According to B3PW91, the neutral V<sub>Ga</sub> defect (site 1 of 2) in Mg<sub>3</sub>Ga<sub>2</sub>Si<sub>3</sub>N<sub>8</sub> [P-4, No. 81] (32-atom simulation cell) has a theoretical widest gap near the Fermi level of 1.538 eV, a theoretical gap between filled and empty levels of 1.034 eV, a net spin moment of the cell of 3 μB and a largest spin moment on one atom of 0.473 μB.
According to HSE06, VAl<sub>4</sub>O<sub>7</sub> [Cmcm, No. 63] has a theoretical widest gap near the Fermi level of 2.321 eV, a theoretical gap between filled and empty levels of 2.321 eV and a largest spin moment on one atom of 2.434 μB.
At the PBEsol level, the neutral O<sub>i</sub> defect in LiV<sub>3</sub>O<sub>8</sub> [P2<sub>1</sub>/m, No. 11] (48-atom simulation cell) shows a theoretical widest gap near the Fermi level of 0.892 eV and a theoretical gap between filled and empty levels of 0.892 eV.
According to HSE06, the neutral Sc<sub>i</sub> defect in Sc<sub>2</sub>Te<sub>3</sub> [C2/m, No. 12] (30-atom simulation cell) has a theoretical widest gap near the Fermi level of 0.405 eV and a theoretical gap between filled and empty levels of 0.000 eV.
According to PBEsol, the Ti<sub>Ag</sub> defect in delafossite AgGaO<sub>2</sub> [R-3m, No. 166] (1-in-7 replacement) (remark: doubtful: the moment doesn't fit the electron count, so bands are partly filled on this k-mesh) has a theoretical widest gap near the Fermi level of 0.575 eV and a theoretical gap between filled and empty levels of 0.000 eV. As measured, undoped AgGaO2 (α, delafossite, R-3m) has a band gap of 2.38 eV.
According to HSE06, the Sr<sub>La</sub> defect (site 2 of 2) in La<sub>2</sub>W<sub>2</sub>O<sub>9</sub> [P-1, No. 2] (1-in-4 replacement) has a theoretical widest gap near the Fermi level of 2.352 eV, a theoretical gap between filled and empty levels of 2.285 eV, a net spin moment of the cell of 1 μB and a largest spin moment on one atom of 0.597 μB.
According to LAK, the Ca<sub>Mg</sub> defect (site 3 of 3) in Mg<sub>5</sub>P<sub>8</sub> [C2/m, No. 12] (1-in-10 replacement) has a theoretical widest gap near the Fermi level of 1.185 eV and a theoretical gap between filled and empty levels of 1.185 eV.
At the r2SCAN+D3(BJ) level, ZrS<sub>3</sub> [P2<sub>1</sub>/m, No. 11] shows a theoretical widest gap near the Fermi level of 1.452 eV and a theoretical gap between filled and empty levels of 1.452 eV. As measured, it has an optical gap of 2.2 eV (ZrSe3 type, optical absorption).
At the DD-RSH-CAM level, Sr<sub>2</sub>CaPbS<sub>4</sub> [P2/m, No. 10] shows a theoretical widest gap near the Fermi level of 3.578 eV and a theoretical gap between filled and empty levels of 3.578 eV.
At the HSE06 level, the Li<sub>Fe</sub> defect in alpha-BiFeO<sub>3</sub> (1-in-8 replacement) shows a theoretical widest gap near the Fermi level of 1.908 eV, a theoretical gap between filled and empty levels of 0.000 eV, a net spin moment of the cell of 3 μB and a largest spin moment on one atom of 4.123 μB.
At the HSE06 level, Rb<sub>2</sub>SbF<sub>5</sub> [Cmcm, No. 63] shows a theoretical widest gap near the Fermi level of 6.050 eV and a theoretical gap between filled and empty levels of 6.050 eV.
According to HSE06, the La<sub>Sr</sub> defect in BaSrS<sub>2</sub>O<sub>8</sub> [P-3m1, No. 164] (doped with 16.7% lanthanum) has a theoretical widest gap near the Fermi level of 5.646 eV, a theoretical gap between filled and empty levels of 0.661 eV, a net spin moment of the cell of 1 μB and a largest spin moment on one atom of 0.337 μB.